DFT results

* abstraction reaction SiH(CH3)3 + Cl → Si(CH3)3 + HCl in the gas phase: transition-state theory with Eckart tunneling on PW6B95-D3(BJ)//ωB97X-D3(BJ) (remark: in ωB97M-V at 300 °C it's limited by collisions, so only an upper bound; overstated, as the saddle lies below the reactants) log10 of the bimolecular rate constant in cm³/(molecule·s) at 100 °C (high-pressure limit) -9.3, log10 of the bimolecular rate constant in cm³/(molecule·s) at 200 °C (high-pressure limit) -9.3, log10 of the bimolecular rate constant in cm³/(molecule·s) at 300 °C (high-pressure limit) -9.3, log10 of the bimolecular rate constant in cm³/(molecule·s) at 400 °C (high-pressure limit) -9.2
* A-La2O3, nearest-neighbor Ge_La–H_i pair, charge +1, spin 1/2, about Cs symmetry, nucleus: Ge with 4 O at 1.86 to 1.93 Å, part of the defect and with the most spin: PBEsol on HSE06 geometries (remark: this charge is never the stable one; the isotropic part lacks core polarization) ⁷³Ge Fermi contact hyperfine interaction -544 MHz, anisotropic ⁷³Ge hyperfine coupling constant b (A∥ = a + 2b) -9.66 MHz
* 4H-SiC(000-1) with each top C singly capped by H, 6.1 H per nm² of which are replaced by Br, 0.98 nm² cell: r²SCAN+rVV10 (remark: on the hexagonally stacked one of this polytype's two terraces) mean Bader charge per added bromine atom bonded to 1 C -0.14 e, d(Br-C), mean for added Br bonded to 1 C 1.994 Å
* O_i in a-In-Ga-Zn-O (In:Ga:Zn = 3:1:1), at a site where it rests at charge 0 as a peroxide ion, with O bonded to In at 2.23 Å, In at 2.26 Å, and O bonded to In at 2.08 Å, Ga at 2.14 Å: DFT (r2SCAN) (remark: a learned potential made the glass; not checked against measurements, and a related check on crystals missed; one site in one model; includes a lasting rearrangement of the glass) E(0/2-) - E_VBM 0.96 eV
* amorphous SiO2 with 1.4 free OH per nm², etch step (*O)3Si(OH) + HF(g) → (*O)3SiF + H2O(g) (HF replacing OH), at the Si that starts bonded to O at 1.62, O at 1.64, O at 1.64 and O at 1.66 Å, whose 1.62 Å bond breaks, 1.45 nm² cell: transition-state theory on HSE06-D3(BJ)//r²SCAN+rVV10 with a ωB97M-V cluster correction (remark: r2SCAN+rVV10 missed its lab check on barriers; one patch of a glass that a learned potential made; one site of one small amorphous model; other bonds change too; the surface is metastable, as it has a lower form) log10 k (k in s⁻¹, reaction from the adsorbed state, 25 °C) -8.5, log10 k (k in s⁻¹, reaction from the adsorbed state, 250 °C) 0.3, log10 k (k in s⁻¹, reaction from the adsorbed state, 600 °C) 4.9
* TaB2 (space group P6/mmm), interstitial Pt: optB86b-vdW on r²SCAN geometries (remark: not checked against measurements; it pushes an atom of B off its site) solution energy of Pt relative to bulk Pt 6.42 eV
* breakdown of RuO(CH2CHCHCH2) already adsorbed on ruthenium (10-15) into RuO* and CH2CHCHCH2*: rev-vdW-DF2 (remark: this method missed its lab check; a bond is so stretched that an adsorbate may be little more than its pieces) forward barrier Ea,fwd, referenced to the adsorbed reactant 0.25 eV
* α-quartz GeO2 (space group P3121, No. 152), nearest-neighbor F_O–Si_Ge pair, charge +1, C1 symmetry, local vibrational mode: the 8th highest of 9, in a phonon gap: DFT (r2SCAN) (remark: its lab check passed, but had no case like this) harmonic wavenumber ν̃ 377 cm⁻¹, harmonic wavenumber for ²⁸Si → ³⁰Si isotopic substitution at the Si atom of the defect 375 cm⁻¹